Calculated properties

CsGeBr2Cl [Cm]; DFT-PBE; ΔH_mix relative to CsGeCl3 (R3m) and CsGeBr3 (R3m): 1.006 meV/atom
CsGeBrCl2 [Cm]; DFT (LDA) (remark: doubtful); ΔH_mix relative to CsGeCl3 (R3m) and CsGeBr3 (R3m): 5.112 meV/atom